First-principles data

We ran r2SCAN-L on the Sn_Ga defect in Ag2 Ga2 S3 Te1 (C2) (1 in 8) (remark: doubtful: it includes the strain energy of another functional's geometry) and found that its substitutional energy is 1.52 eV. When Ge substituting for Ga (next to 1 Au and 2 Ga) in Sc3Au2Ga4 (C2/m) (1 in 16) is calculated with r2SCAN+rVV10, the substitutional energy is 0.21 eV. When the Sb_Y defect in B6 Y1 (Pm-3m) (1 in 8) is calculated with r2SCAN+rVV10, the substitutional energy is 7.34 eV. We ran r2SCAN+SOC on Pt substituting for Ir in Mo3Ir (Pm-3n) (1 in 8) and found that its substitutional energy is 0.05 eV. When the Zn_Cu defect (site 2 of 3) in Au1 Cu3 Pd4 (P4/mmm) (1 in 12) is calculated with optB88-vdW (remark: doubtful: it includes the strain energy of another functional's geometry), the substitutional energy is -1.06 eV. We ran GGA-PBEsol on Bi substituting for Sb in Y3SbO7 (Cmcm) (1 in 4) and found that its substitutional energy is 2.61 eV. When S substituting for O (4-fold site) in Mn2Sb2O7 (Fd-3m) (1 in 28) is calculated with HSE (remark: not the ground state; doubtful: it includes the strain energy of another functional's geometry), the substitutional energy is 1.07 eV. We ran HSE on the Br_Se defect in Ag1 Al1 Ge1 Se4 (I-4) (1 in 20) and found that its substitutional energy is 0.53 eV. We ran GGA-PBEsol on the S_O defect in Lu2 O4 Sr1 (I4₁/amd) (1 in 16) and found that its substitutional energy is 2.77 eV. When the In_Al defect in Al1 Cu1 Ti1 (Imma) (1 in 12) is calculated with r2SCAN+D3(BJ) (remark: doubtful: it includes the strain energy of another functional's geometry), the substitutional energy is 1.07 eV. When P substituting for Se in a sheet of PtTa2S4Se2 (1 in 10) is calculated with GAM (remark: doubtful: it includes the strain energy of another functional's geometry), the substitutional energy is 0.92 eV. We ran GAM on the Sc_Hf defect in Al3 Hf2 Ti2 (Cmmm) (1 in 8) (remark: doubtful: it includes the strain energy of another functional's geometry) and found that its substitutional energy is 0.43 eV.